Simulation summary

Compound	Theory	Shortest distance to an Re atom at the most stable adsorption site [Å]	Height above the topmost atom of the clean surface at the most stable adsorption site [Å]	Bader partial charge at the energetically preferred site [e]	Adatom local spin magnetic moment, magnitude, by Hirshfeld analysis at the energetically most favorable site [μB]	ΔE$_{hcp}$-fcc [eV]
individual Co atom on the (0001) surface of Re	r²SCAN+rVV10	2.45	1.88	0.06	2.09	-0.079